DFT results

[r²SCAN+rVV10 with HSE06 band edges] hexagonal CaTa4O11(11-20) deposited on tetragonal Ga2AsP(100) [zincblende (110)]: valence offset (film less substrate) = -3.49 eV, conduction offset (film less substrate) = -0.30 eV
[a dielectric-dependent hybrid + spin-orbit coupling] PbHfxTi1−xO3 (x = 0.25)/Ba0.5Sr0.5Zr0.25Ti0.75O3 interface, pseudomorphic on SrTiO3(001) (remark: this method failed a lab check: barrier for electrons): electron barrier from the first layer into the second = -0.044 eV
[r²SCAN] Zr3In contact on AlGaN2(10-10): interface energy = -0.83 J/m²
[r²SCAN] Mg contact on AlAs(110): interface energy = 0.03 J/m²
[HSE06 + spin-orbit coupling] Cd0.25Mg0.75S0.9375Se0.0625/Zn0.5625Cd0.4375S0.875Se0.125 interface, pseudomorphic on GaAs(110): electron barrier from the first layer into the second = -0.539 eV, hole barrier from the first layer into the second = -0.619 eV, calculated first layer's gap = 3.606 eV, calculated second layer's gap = 2.448 eV
[r²SCAN] InBi contact on Si(001): interface energy = 0.80 J/m²
[r²SCAN+rVV10] CoAl(110)–TaN-ended Ta2N(10−11) (ε-Fe2N type) interface: work of separation = 2.81 J/m², work of adhesion (at most twice the metal's surface energy) = 2.81 J/m², contact angle = 87 degrees, spacing = 1.95 Å
[r²SCAN+rVV10 with HSE06 band edges] P63/mmc Nb4AlC3(0001) on P63cm GdInO3(11-20) (remark: this method failed a lab check: a barrier's change between two metals on one substrate; 4f levels left out): electron barrier = 0.20 eV, hole barrier = 3.34 eV
[r²SCAN+rVV10] CuZn(110)–Hf-ended HfB2(0001) (aluminium diboride type) interface: work of separation = 3.92 J/m², work of adhesion (at most twice the metal's surface energy) = 3.23 J/m², contact angle = 0 degrees, spacing = 2.38 Å
[r²SCAN with HSE06 band edges] Ni3In/SiO2 (remark: a learned potential made the glass; doubtful): hole barrier = 5.177 eV
[r²SCAN+rVV10 with HSE06 band edges] monolayer Bi2Se3 supported on Sn(101) (remark: this method failed a lab check: a barrier's change between two contacts, against spectra): hole barrier = 1.708 eV
[r²SCAN+rVV10] Cu(111)–BaO-ended BaZrO3(001) (cubic perovskite type) interface: spacing = 2.56 Å